First-principles data

compound & symmetry & system & method & E$_{form}$ [eV per atom] \\
\hline
CoMn$_4$N$_4$ & I4/m & - & r2SCAN & -0.45 \\
HgCdBe$_3$Se$_5$ & C222$_1$ & - & r2SCAN+rVV10 & -0.71 \\
LiCuAl$_2$Se$_4$ & P222$_1$ & - & r2SCAN+rVV10 & -0.99 \\
TaW$_2$C$_2$N & Amm2 & ISPIN = 1 & r2SCAN & -0.53 \\